Calculated properties

At the r2SCAN+rVV10 level, tetragonal La4GeSb2 (I-42d) shows a total magnetic moment per atom of 0.20 μ_B/atom. At the r²SCAN level, tetragonal Al2Ir2CoTi2Mg (P-4m2) shows a total magnetic moment per atom of 0.00 μ_B/atom. In experiments on NiPdF6 (R-3), the saturation moment per atom is 0.177 μB (LiSbF6 type, 4.2 K, magnetization vs 1/H). At the r2SCAN+U level, NiPdF6 (R-3) shows a total magnetic moment per atom of 0.25 μ_B/atom. According to r2SCAN+U, orthorhombic MoK2RbO4 (Fmm2) has a total magnetic moment per atom of 0.00 μ_B/atom.